First-principles data

r2SCAN gives SrCa3Si2 (Pmc21) a hole eff. mass (directional harmonic avg.) of 0.538 mₑ. HSEsol gives a sheet of SiP an E$_{vac}$ − E$_{VBM}$ of 6.5 eV.